Calculated properties

When the aqueous-phase oxidation of Ge(OH)F2-SiH3 (a model cluster for SiGe) with H2O2 at the Ge-Si bond (extra explicit H2O: 3, etchant: 1 mol/L, reaction type: multistep oxidation) is calculated with ωB97M-V/SMD//B3LYP-D4 (remark: this method missed its lab check; no saddle was found, so a constrained structure stands in for it), the electronic energy of the first transition state relative to the separated reactants (Si-O forms, Ge-Si breaks and H transfer) is -10.2 kJ/mol.